Formula; Space group; Theory; Average 700–1350 nm optical absorption per particle volume for a small spherical nanoparticle in water [μm² per μm³]; Average 400–700 nm optical absorption per particle volume for a small spherical nanoparticle in water [μm² per μm³]
YC; C2/m; r²SCAN+rVV10; 9.1; 28.9
1T-TiTe2; -; r²SCAN+rVV10; 6.5; 14.5
HfMoP; P-62m; r2SCAN; 4.0; 7.2
Mg2HfRu2; I4/mmm; r2SCAN; 7.1; 16.6